DFT results

β-Si₃N₄, hydrogen interstitial neighboring a vacant nitrogen site, charge q = +2, host site N (CN 3, d(N–Si) = 1.73 Å) | r2SCAN meta-GGA (remark: such values missed their lab check; the frozen core may make Si's shifts 10 to 20% too large) | ΔEB(Si 2p) relative to the perfect crystal (initial state, mean of 2 atoms 1.8 Å from the defect centre) 1.61 eV | Si 2p binding energy shift relative to defect-free bulk in the initial-state approximation (single atom 2.5 Å from the defect centre) 1.85 eV | Si 2p binding energy shift relative to defect-free bulk in the initial-state approximation (single atom 3.3 Å from the defect centre) 0.95 eV
Si, oxygen interstitial neighboring the fluorine interstitial, defect charge of -1 | r2SCAN meta-GGA (remark: such values missed their lab check; one k-point can split like atoms by about 0.3 eV; the frozen core may make Si's shifts 10 to 20% too large) | ΔEB(Si 2p) relative to the perfect crystal (initial state, mean of 4 atoms 3.6 Å from the defect centre) -0.30 eV | Si 2p binding energy shift relative to defect-free bulk in the initial-state approximation (single atom 4.3 Å from the defect centre) -0.28 eV | Si 2p binding energy shift relative to defect-free bulk in the initial-state approximation (single atom 4.4 Å from the defect centre) -0.26 eV | Si 2p binding energy shift relative to defect-free bulk in the initial-state approximation (single atom 4.8 Å from the defect centre) -0.34 eV | Si 2p binding energy shift relative to defect-free bulk in the initial-state approximation (single atom 5.1 Å from the defect centre) -0.44 eV
alpha-quartz SiO₂ [P3₂21], substitutional sulfur on the oxygen site neighboring substitutional phosphorus on the silicon site, defect charge of +1 | r2SCAN meta-GGA (remark: such values missed their lab check) | Si 2p binding energy shift relative to defect-free bulk in the initial-state approximation (single atom 3.6 Å from the defect centre) 1.34 eV | initial-state O 1s core-level binding-energy shift relative to the perfect crystal (single atom 3.8 Å from the defect center, lower value of the 2 inequivalent sites at that distance) 0.62 eV | initial-state O 1s core-level binding energy shift relative to the pristine crystal for an atom 3.8 Å from the defect center (higher value of 2 inequivalent site types at that distance) 0.69 eV
zinc-blende SiGe, silicon self-interstitial, atomically ordered alloy, defect with charge q = 0 | r2SCAN meta-GGA (remark: such values missed their lab check; one k-point can split like atoms by about 0.3 eV; the frozen core may make Si's shifts 10 to 20% too large) | Si 2p binding energy shift relative to defect-free bulk in the initial-state approximation (single atom 1.3 Å from the defect centre) -0.06 eV | Si 2p binding energy shift relative to defect-free bulk in the initial-state approximation (single atom 1.7 Å from the defect centre) 0.12 eV | Si 2p binding energy shift relative to defect-free bulk in the initial-state approximation (single atom 3.1 Å from the defect centre) 0.16 eV | Si 2p binding energy shift relative to defect-free bulk in the initial-state approximation (single atom 3.2 Å from the defect centre) 0.12 eV | Si 2p binding energy shift relative to defect-free bulk in the initial-state approximation (single atom 3.5 Å from the defect centre) 0.06 eV | ΔEB(Si 2p) relative to the perfect crystal (initial state, mean of 2 atoms 3.8 Å from the defect centre) 0.16 eV